Crystal, Symmetry, Method, Energy of mixing from CdTe and HgTe in the P42/mnm structure [meV/atom]
CdHg₃Te₄, "Amm2, #38", DFT (r2SCAN), 3.624
CdHgTe2, Pmn21, MS-PBEl, 5.062